Calculations on TiSi2C3 (I-4m2) (-0.5% biaxial strain in the (001) plane) with PBEsol yield a lowest ω_opt(Γ) (< 0 if imaginary) of 206.6 cm⁻¹, a lattice thermal conductivity (κxx + κyy + κzz)/3 at 300 K of 99.95 W/mK, a phonon thermal conductivity perpendicular to the c-axis at 300 K of 125.2 W/mK and an average lattice thermal conductivity of the isotopically pure crystal at 300 K of 110.0 W/mK.

With SevenNet-0 (machine-learned potential), we obtain for WMo2 (P-3m1) a cell volume per atom of 16 Å3/atom.

With GLLB-SC, we obtain for antifluorite Li2S (Fm-3m) (+2.4% biaxial strain in the (111) plane, other dimensions held) a hole effective mass (harmonic mean over directions) of 0.866 m₀.

Calculations on NaCl-type LaSb (-1% biaxial strain in the (001) plane) with PBEsol (remark: doubtful) yield a room-temperature resistivity of 35 μΩ·cm.

With MACE-MPA-0 (machine-learned potential), we obtain for TaMo3N4 (P-6m2) a bulk modulus of 392 GPa.

With WC, we obtain for CuAl3 (I4/mmm) a DOS near EF (about ±0.2 eV) of 0.338 states/eV per atom and an average vF of 12.70 10⁵ m/s.

Calculations on SiSn (P3m1) with PBEsol yield a bulk modulus of 62 GPa.

With r²SCAN, we obtain for B32 LiAl a total EPC strength λ of 0.222 and an electronic MFP λe (T = 300 K) of 15.59 nm.

Calculations on TiVC2 (P4/mmm) with LDA yield a cell volume per atom of 9 Å3/atom.

With r²SCAN, we obtain for NiCuGa (P3m1) a lowest ω_opt(Γ) (< 0 if imaginary) of 105.2 cm⁻¹.

Calculations on B1 LiCl with r2SCAN+D3(BJ) yield a hole effective mass (harmonic mean over directions) of 1.138 m₀.

With PBEsol, we obtain for TiTaC2 (I41/amd) a ΔHf of -0.9 eV per atom.

With PBE0, we obtain for wurtzite BeS (P63mc) a calculated band-gap energy of 5.4 eV. Measurements on BeS (F-43m) find a band gap of 5.5 eV.

With rSCAN, we obtain for TiNbN2 (P-6m2) a ΔHf of -1.5 eV per atom.

With PET-OMAD-S (machine-learned potential), we obtain for TiV2B6 (R-3m) a cell volume per atom of 8 Å3/atom.

With PBEsol, we obtain for GaAl2As3 (P3m1) a Hill shear modulus of 40.62 GPa, a Hill-averaged Young's modulus of 102.4 GPa, a ν (Hill average) of 0.261, a hardness (Vickers, empirical estimate) of 6.133 GPa and a polycrystalline longitudinal sound velocity of 5.454 km/s.